Simulation summary

Compound; Symmetry; Case; Method; Remark; Result
the reaction Al(CH3)2ClF* → Al(CH3)2Cl* + F* on Al/Rh-terminated RhAl(110); -; -; optB88-vdW//rev-vdW-DF2; this method puts whole depositions too far uphill; surface reaction energy ΔE, each adsorbate in its own cell 0.49 eV
wurtzite GaN with 12.5% Zn on the cation sublattice compensated by V_N on 4.17% of N sites; -; stress-free, Ga₄₂Zn₆N₄₆ SQS supercell, one configuration; r2SCAN+rVV10; -; "cell volume per cation 23.02 Å^3; axial ratio 1.628; ū (cell-averaged internal parameter) 0.3773"
an isolated pair of neutral Sr and Hf atoms; -; lowest electronic state found, relative to the separate atoms; scalar-relativistic ωB97M-V; "not checked against measurements; lacks spin-orbit coupling, which matters here"; "interatomic potential energy U(r) at r = 1.8 Å 10.08 eV; interatomic potential energy U(r) at r = 2 Å 4.909 eV; interatomic potential energy U(r) at r = 2.2 Å 2.665 eV; interatomic potential energy U(r) at r = 2.4 Å 1.669 eV; interatomic potential energy U(r) at r = 2.6 Å 0.842 eV; interatomic potential energy U(r) at r = 2.8 Å 0.431 eV"
ordered Hf₀.₅Zr₀.₅O₂; Pc; aluminum–aluminum complex (AlZr–AlZr), defect with net charge -2 in the polar orthorhombic polymorph, (001) planes occupied alternately by hafnium and zirconium; r2SCAN meta-GGA; such values missed their lab check; "initial-state chemical shift of the oxygen 1s binding energy, referenced to the perfect lattice, for the atom with the higher value of 2 distinct kinds lying 2.8 Å from the centre of the defect -0.32 eV; initial-state O 1s core-level binding energy shift relative to the pristine crystal for an atom 2.9 Å from the defect center -0.57 eV; initial-state O 1s core-level binding energy shift relative to the pristine crystal for an atom 3.2 Å from the defect center -0.39 eV; initial-state O 1s core-level binding energy shift relative to the pristine crystal for an atom 3.5 Å from the defect center -0.24 eV; O 1s binding energy shift from the defect-free crystal in the initial-state approximation, for one atom 3.7 Å from the defect centre (lower value of 2 site types at this distance) -0.50 eV; initial-state chemical shift of the oxygen 1s binding energy, referenced to the perfect lattice, for the atom with the higher value of 2 distinct kinds lying 3.7 Å from the centre of the defect -0.44 eV"
the reaction CH2OH* → CHOH* + H* on Si-terminated PtSi(011) (axes b < a < c); -; -; rev-vdW-DF2; the barrier may be too low, as DFT didn't follow the whole path; "r(C···H) of the scissile bond in the transition structure 1.99 Å; imaginary frequency of the transition state (magnitude, rigid slab) 478 1/cm; net atomic Bader charges summed over the adsorbate in the transition state -0.48 e; ΔE_ZPE‡ for the forward reaction -0.16 eV"
an isolated pair of neutral N and K atoms; -; lowest electronic state found, relative to the separate atoms; scalar-relativistic Hartree-Fock; not checked against measurements; "interatomic potential energy U(r) at r = 0.35 Å 899.3 eV; interatomic potential energy U(r) at r = 0.4 Å 652.2 eV; interatomic potential energy U(r) at r = 0.45 Å 490.4 eV; interatomic potential energy U(r) at r = 0.5 Å 377.7 eV; interatomic potential energy U(r) at r = 0.6 Å 225.5 eV; interatomic potential energy U(r) at r = 0.7 Å 130.6 eV"
tetragonal Ni₃P; -; -; RPBE//rev-vdW-DF2; not checked against measurements; heat of formation at 298 K from solid nickel and black phosphorus, with harmonic phonons -0.427 eV atom⁻¹
gas-phase EI fragmentation pathway Co(SiCl₃)(CO)₄ + e⁻ → [Co(CO)₄]⁺ + SiCl₃ + 2e⁻; -; -; r2SCAN-D4//ωB97X-D3(BJ); "not checked against measurements; the double hybrid and the other functionals disagree; a ground state's spin is unsure"; thermodynamic threshold energy at 0 K 10.69 eV
gas-phase conversion of RuCl₄ to Ru(SiH₃)Cl₃ via silylation by Si₂H₆ with release of SiH₃Cl; -; -; PW6B95-D3(BJ)//ωB97X-D3(BJ); "not checked against measurements; a ground state's spin is unsure; a species has a lower, rearranged form"; ΔH_rxn at 298 K -127.6 kJ mol⁻¹
an O vacancy near the interface of amorphous ZrO2 on amorphous SiO2; -; 0.3 Å into the amorphous ZrO2 from interface 1, total charge 0, reaction: the O vacancy + H2 → 2 H on its cations; RPBE + transition-state theory with a kT/h prefactor; "one path at one site in one model; the H2 is bound to the site; may include a change elsewhere in the stack; not checked against measurements"; "log10 of the backward rate constant in s⁻¹, including ZPE correction, at 125 °C -0.5; log10 of the backward rate constant in s⁻¹, including ZPE correction, at 400 °C 5.2"
interstitial H in amorphous In-Zn oxide (In:Zn = 2:1); -; charge 0, with H bonded to Zn at 1.72 Å, In at 2.30 Å, and 2.40 Å from the nearest O; r2SCAN meta-GGA; a learned potential made the glass; QTAIM charge of H -0.20 e
gas-phase dissociative electron attachment e⁻ + P(NMe2) → P⁻ + NMe2; -; -; r2SCAN-D4//ωB97X-D3(BJ); not checked against measurements; thermodynamic threshold energy at 0 K 1.90 eV